Computed values

tetragonal Mo2B (I4/mcm), (101) surface by r2SCAN+rVV10 -> vacuum work function 4.13 eV